Simulation summary

crystal & space group & system & theory & remark & result \\
\hline
Ag2BiBr2I4Tl & P1 & - & DFT-r2SCAN & doubtful & hole effective mass m_h* harmonically averaged over directions 1.504 m_e \\
CsCoS2 & Immm & -2.4% uniaxial strain along [001] & MACE-MPA-0 (machine-learned potential) & doubtful: it relaxed to a cell whose proportions differ from the given one's by over 8% & atomic volume 28 A^3/atom \\